DFT results

gas-phase reaction InCl2(NMe2) → InCl(NMe2) + Cl
functional: a collision-limit estimate on CCSD(T)//PBE0-D3(BJ)
remark: not checked against measurements
log10 of an upper bound on the high-pressure rate constant in s⁻¹ (200 °C): -21.0
log10 of an upper bound on the high-pressure rate constant in s⁻¹ (300 °C): -14.1
log10 of an upper bound on the high-pressure rate constant in s⁻¹ (400 °C): -9.3